Simulation summary

Crystal; Symmetry; System; lab value; Theory; Remark; Result
SrCuPF; P4/nmm; -; -; r²SCAN; -; N(E) within ~0.2 eV of E_F 0.332 states/eV per atom
SnRh3; No. 221; -; -; rev-vdW-DF2; -; "N(E) within ~0.2 eV of E_F 1.087 states/eV per atom; average band velocity magnitude at E_F 3.150 10⁵ m/s; shear modulus (VRH average) 66.16 GPa; Young's modulus (Voigt–Reuss–Hill average) 180.0 GPa; elastic stiffness constant C11 252.5 GPa; elastic stiffness constant C12 195.5 GPa"
Ag6IrSc; No. 225; -; -; HSE; doubtful; N(E) within ~0.2 eV of E_F 0.369 states/eV per atom
TiZrSi; No. 129; -; -; GGA-PBEsol; -; "N(E) within ~0.2 eV of E_F 0.849 states/eV per atom; shear modulus (VRH average) 67.50 GPa; Young's modulus (Voigt–Reuss–Hill average) 174.8 GPa; intraband plasma frequency ω_p (isotropic average) 3.717 eV; Drude ħω_p (ab-plane component) 4.089 eV; c-axis unscreened plasma energy 2.831 eV"
AgAu5; No. 187; -; -; mBEEF; -; N(E) within ~0.2 eV of E_F 0.283 states/eV per atom
Sb3Al2AsN2P2; Cm; -; -; AM05; -; N(E) within ~0.2 eV of E_F 0.108 states/eV per atom
cubic ZrC; -; +3% biaxial strain in the (110) plane, other dimensions held; -; LDA+SOC; -; "N(E) within ~0.2 eV of E_F 0.160 states/eV per atom; average band velocity magnitude at E_F 5.291 10⁵ m/s"
Mn3VGe2C2; No. 156; -; -; r²SCAN; -; "N(E) within ~0.2 eV of E_F 0.313 states/eV per atom; degree of spin polarisation around E_F -47.49 %; largest single-site spin moment (m_max) 2.385 μB"
ScGeSbTe4; No. 160; +1.5% biaxial strain in the (0001) plane; -; DFT-LDA; -; "N(E) within ~0.2 eV of E_F 0.118 states/eV per atom; elastic strain energy 3.027 meV per atom; mean in-plane stress (negative in compression) 1.149 GPa"
Al4PtRh3; No. 47; at 3 GPa; -; GGA-PBEsol; -; N(E) within ~0.2 eV of E_F 0.266 states/eV per atom
YCrSi; P4/nmm; -; -; r²SCAN; "not the ground state; doubtful"; N(E) within ~0.2 eV of E_F 1.098 states/eV per atom
rhombohedral V2O3; -; -; ordered moment 1.2 μB (for V); DFT-LDA; -; "N(E) within ~0.2 eV of E_F 0.716 states/eV per atom; degree of spin polarisation around E_F 56.32 %; largest single-site spin moment (m_max) 1.288 μB"
RuCu3; P-6m2; -; -; HISS+SOC; -; N(E) within ~0.2 eV of E_F 0.463 states/eV per atom
PdGe; No. 198; at 10 GPa; -; DFT-LDA; -; N(E) within ~0.2 eV of E_F 0.314 states/eV per atom
CoSrSi6; No. 123; -; -; GGA-PBEsol; -; "N(E) within ~0.2 eV of E_F 0.282 states/eV per atom; shear modulus (VRH average) 48.67 GPa; Young's modulus (Voigt–Reuss–Hill average) 126.2 GPa; elastic stiffness constant C11 155.2 GPa; elastic stiffness constant C12 71.78 GPa; elastic stiffness constant C13 79.78 GPa"
Zr2Hf; No. 191; -1.5% biaxial strain in the (0001) plane; -; r²SCAN; -; "N(E) within ~0.2 eV of E_F 0.666 states/eV per atom; average band velocity magnitude at E_F 4.146 10⁵ m/s; elastic strain energy 7.836 meV per atom; mean in-plane stress (negative in compression) -3.773 GPa"
SnGe5; No. 156; at 3 GPa; -; GGA-PBEsol; -; N(E) within ~0.2 eV of E_F 0.047 states/eV per atom
GaCu2Sc; No. 123; -; -; r²SCAN; -; "N(E) within ~0.2 eV of E_F 0.385 states/eV per atom; average band velocity magnitude at E_F 5.824 10⁵ m/s; intraband plasma frequency ω_p (isotropic average) 5.253 eV; Drude ħω_p (ab-plane component) 5.584 eV; c-axis unscreened plasma energy 4.519 eV; ρ_0λ averaged over transport directions 12.84 10⁻¹⁶ Ω m²"
ZnHf2N; No. 194; at 4.5 GPa; -; rev-vdW-DF2; -; N(E) within ~0.2 eV of E_F 0.390 states/eV per atom
Cr3Si-type PtNb3; -; -; -; HSE03; -; N(E) within ~0.2 eV of E_F 1.149 states/eV per atom
HgSn2MgTe4; No. 10; -; -; r²SCAN; -; N(E) within ~0.2 eV of E_F 0.290 states/eV per atom
Ga2Ir; No. 71; -; -; DFT-LDA; -; "N(E) within ~0.2 eV of E_F 0.251 states/eV per atom; average band velocity magnitude at E_F 6.802 10⁵ m/s"
Zn4SnS5; I4/mmm; -; -; HSEsol; -; N(E) within ~0.2 eV of E_F 0.121 states/eV per atom
Al2TaHf; No. 123; -; -; DFT-LDA; -; N(E) within ~0.2 eV of E_F 0.619 states/eV per atom